With HISS, we obtain for interstitial O in amorphous In-Ga-Zn oxide (In:Ga:Zn = 10:1:1) (at a site where it rests at charge 0 as a peroxide ion, with O bonded to In at 2.09 Å, In at 2.24 Å, and O bonded to Zn at 2.06 Å, In at 2.14 Å, Fermi level at the conduction band minimum, against ½O2) (remark: a learned potential made the glass; not checked against measurements, and a related check on crystals missed; a single hole may be bound too weakly; one site in one model; a lower form of another sort isn't counted) a formation energy (charge -1) of 0.14 eV.